Simulation summary

At the rigid-ion Morse (force field) level, CaO (calcium oxide) (-1.5% uniaxial strain along [110]) shows a lowest zone-center optical phonon frequency (negative if imaginary) of 385.4 1/cm. According to r2SCAN+SOC, CsF₂ in I4/mmm, no. 139 has an electronic density of states near the Fermi level (within about 0.2 eV) of 0.572 states/eV per atom and a mean magnitude of the group velocity on the Fermi surface of 4.079 10⁵ m/s. According to TM, L12 TaRh₃ has a formation energy per atom of -0.61 eV per atom. At the r2SCAN meta-GGA level, Mg3CdZn2Se6 in P1 shows an electron effective mass m* of 0.17 mₑ. According to PET-MAD-S 1.6 (machine-learned potential), SrCa2PbTe2Se2 in P2/m has a mean atomic volume of 31.4 A^3/atom. At the SevenNet-l3i5 (machine-learned potential) level, Hf₂AlN in Immm, no. 71 (remark: without LO-TO splitting) shows a top zone-centre optical mode of 565 1/cm. At the Stillinger-Weber (force field) level, Cd₂ZnSe₃ in Cc, no. 9 shows a mean atomic volume of 26.0 A^3/atom. According to r2SCAN meta-GGA, LuSbS in I4/mmm, no. 139 has a lowest zone-center optical phonon frequency (negative if imaginary) of -71.70 1/cm. According to HSE06 hybrid DFT, KAsF₆ (potassium hexafluoroarsenate) in R-3, no. 148 (+3% uniaxial strain along [0001], other dimensions held) has a computed minimum vertical band gap of 8.107 eV. At the PET-MAD-S 1.6 (machine-learned potential) level, CaCd₂ZnTe₄ in I-4, no. 82 shows a lowest zone-center optical phonon frequency (negative if imaginary) of 41.64 1/cm, a κl,avg (300 K) of 2.613 W/(m·K), a lattice thermal conductivity perpendicular to the c axis at 300 K of 2.769 W/(m·K), a lattice contribution to the c-axis thermal conductivity at 300 K of 2.301 W/(m·K) and a κl,avg (300 K, no isotope scattering) of 2.642 W/(m·K). At the vdW-DF2 level, Ti₄IrAg in P4/mmm, no. 123 shows a formation energy per atom of -0.38 eV per atom. According to r2SCAN meta-GGA, ZnAlBS₄ in I-4, no. 82 (remark: without LO-TO splitting) has a top zone-centre optical mode of 649 1/cm. At the r2SCAN+rVV10 level, SrCaRh₂Zn in Imm2, no. 44 shows a formation energy per atom of -0.39 eV per atom. According to DD-r2SCANH, Cd₂SiS₄ in I-42m, no. 121 (on the lattice of Hg2SiS4) has a computed minimum vertical band gap of 4.343 eV. According to DFT-LDA, MgScPtAg in F-43m, no. 216 has a formation energy per atom of -0.72 eV per atom. At the r2SCAN meta-GGA level, Sc₃Ge in Pm-3m, no. 221 shows a mean atomic volume of 20.4 A^3/atom. At the r2SCAN meta-GGA level, NaCdIrH₆ in F-43m, no. 216 shows an εs of 19.6. At the DFT (PBEsol) level, L12 Pt3Ni in Pm-3m shows a lowest zone-center optical phonon frequency (negative if imaginary) of 123.4 1/cm. At the r2SCAN+SOC level, Nb2Hf2GeSi in P4mm (on the lattice of Nb2Ti2GeSi) shows a computed energy gap of 0.00 eV. At the HSE06 hybrid DFT level, MgYCuP₂ in P3m1, no. 156 shows a computed minimum vertical band gap of 1.948 eV and a hole conductivity effective mass (directional harmonic mean) of 0.261 mₑ. At the revTPSS level, Mo₂N (dimolybdenum nitride) in P6₃/mmc, no. 194 shows an electronic density of states near the Fermi level (within about 0.2 eV) of 0.803 states/eV per atom. According to r2SCAN meta-GGA, Sr₂Au in I4/mmm, no. 139 has a bulk resistivity at room temperature of 16.9 uOhm cm. According to WC, ScAlN₂ in P-4m2, no. 115 (+2% biaxial strain in the (001) plane, other dimensions held) has a strain energy per atom of 10.51 meV atom⁻¹ and an average in-plane stress (tensile positive) of 6.517 GPa. At the PET-OMAD-S (machine-learned potential) level, cristobalite-type germanium dioxide in P4₁2₁2, no. 92 (+2.25% uniaxial strain along [100]) shows a strain energy per atom of 0.902 meV atom⁻¹ and a uniaxial stress (+ tensile, − compressive) of 0.895 GPa.